First-principles data

Compound; Symmetry; Case; Method; Remark; Result
NbTa₂N₃; No. 143; -2.4% uniaxial strain along [11-20]; r²SCAN; -; "strain energy Es 9.563 meV per atom; σ (uniaxial, tension positive) -10.79 GPa"
Al₂Cu₂SbPCl₂; No. 5; -1.6% biaxial strain in the (100) plane; PET-OMat-S (machine-learned potential); -; "strain energy Es 3.012 meV per atom; average in-plane stress (tensile positive) -1.188 GPa"
ordered Mg₀.₅Cd₀.₅Te; No. 115; +2.4% uniaxial strain along [001]; PBE+D3(BJ); -; "strain energy Es 1.370 meV per atom; σ (uniaxial, tension positive) 0.514 GPa"
Te; Pm-3m; +2% biaxial strain in the (001) plane, other dimensions held; LDA; doubtful; strain energy Es 10.15 meV per atom